Simulation summary

compound & symmetry & method & calculated bandgap [eV] \\
\hline
K2PuCl6 & C2/m & GGA-PBEsol & 0.39 \\